Simulation summary

r2SCAN+U run on NiVO3 (P-1, #2), at 600 kelvin finished: cutoff frequency for 50% of the phonon heat transport = 87 cm⁻¹, cutoff frequency for 90% of the phonon heat transport = 242 cm⁻¹